Simulation summary

Formula & Case & Functional & Remark & Result \\
\hline
bare tungsten(110) & reaction Hf(MeCp)2Me2 → HfC13H15* + H* + H* + CH3* (in which further bonds part too; Hf(MeCp)2Me2 = dimethylbis(methylcyclopentadienyl)hafnium), at a gas pressure of 10 Pa, in a 1.13 nm² simulation cell & transition-state theory on rev-vdW-DF2//r2SCAN+rVV10 & this method missed its lab check on sticking probabilities; a higher saddle may lie on the way; crowded by its periodic images; other bonds change too; with estimated vibrations & log10 of the backward rate constant (s⁻¹) at 250 °C -11.0; log10 of the reaction probability per surface collision at 250 °C 0.0 \\
hydroxylated monoclinic ZrO2(-111), with 4.5 bridging OH per nm² & reaction O-H* + SiMe2(NMe2)2 → O-SiMe2(NMe2)* + HNMe2 (SiMe2(NMe2)2 = bis(dimethylamino)dimethylsilane), 1.33 nm² cell, gas at 10 Pa & transition-state theory on rev-vdW-DF2//r2SCAN+rVV10 & this method missed its lab check on sticking probabilities & log10 of the backward rate constant (s⁻¹) at 250 °C -1.5; log10 of the reaction probability per surface collision at 250 °C -4.7 \\
a-HfO2 (6.7 OH/nm²) & reaction O-H* + HfI4 → O-HfI3* + HI at a full inhibitor layer of bis(dimethylamino)dimethylsilane (bound by SiMe2(NMe2)2 + H* → SiC4H12N* + C2H7N; 1.7 per nm²), at a gas pressure of 10 Pa, in a 1.19 nm² simulation cell & transition-state theory on rev-vdW-DF2//r2SCAN+rVV10 & not checked against measurements; an unconfirmed saddle; one patch of a glass that a learned potential made; other bonds change too; with estimated vibrations & log10 of the backward rate constant (s⁻¹) at 250 °C -4.4; log10 of the reaction probability per surface collision at 250 °C -0.7 \\
bare platinum(111) & reaction MoCl5 → MoCl4* + Cl* at a full inhibitor layer of (dimethylamino)trimethylsilane (bound by SiMe3(NMe2) → SiC5H14N* + ½ H2; 1.8 per nm²), less one molecule per cell,, at a gas pressure of 10 Pa, in a 1.67 nm² simulation cell & transition-state theory on optB88-vdW//r2SCAN+rVV10 & not checked against measurements; an unconfirmed saddle; with estimated vibrations & log10 of the backward rate constant (s⁻¹) at 400 °C 11.3 \\
bare molybdenum(110) & reaction [C4H9S]* + MoCl5 → Cl* + [C4H9S]MoCl4* at a full inhibitor layer of butanethiol (bound by BuSH → C4H9S* + ½ H2; 5.9 per nm²), less one molecule per cell,, at a gas pressure of 10 Pa, in a 1.54 nm² simulation cell & transition-state theory on optB88-vdW//r2SCAN+rVV10 & not checked against measurements; from a constrained structure, not a true saddle; other bonds change too; the top may be a constrained point on the way into the layer; with estimated vibrations & log10 of the backward rate constant (s⁻¹) at 400 °C -8.9 \\
bare Ru(0001) & reaction Ru(EtCp)2 → C14H17Ru* + H* (by C-H scission; Ru(EtCp)2 = bis(ethylcyclopentadienyl)ruthenium) at a full inhibitor layer of N,N-dimethylaniline (bound by PhNMe2 → C8H10N* + ½ H2; 1.9 per nm²), less one molecule per cell,, 1.57 nm² cell, gas at 10 Pa & transition-state theory on r2SCAN+rVV10 & not checked against measurements; from a constrained structure, not a true saddle; with estimated vibrations & log10 of the backward rate constant (s⁻¹) at 250 °C 6.0; log10 of the reaction probability per surface collision at 250 °C 0.0 \\
bare Cu(111) & reaction HfCp(NMe2)3 → C11H22HfN3* + H* (by C-H scission; HfCp(NMe2)3 = (cyclopentadienyl)tris(dimethylamido)hafnium) at a full inhibitor layer of iodoethane (bound by EtI → C2H5* + I*; 2.7 per nm²), 1.48 nm² cell, gas at 10 Pa & transition-state theory on r2SCAN+rVV10 & not checked against measurements; a product has no bond to the surface, and might desorb; an unconfirmed saddle; the inhibitors move aside, over an unknown barrier; with estimated vibrations & log10 of the backward rate constant (s⁻¹) at 250 °C 11.8 \\
amorphous Al2O3 with 7.2 F per nm² & reaction MoF6 → MoF5* + F*, 1.11 nm² cell, gas at 10 Pa & transition-state theory on HSE06-D3(BJ)//r2SCAN+rVV10 & r2SCAN+rVV10 missed its lab check on sticking probabilities; a lower, reacted state exists; one patch of a glass that a learned potential made; the slab has a lower form & log10 of the backward rate constant (s⁻¹) at 250 °C 10.8 \\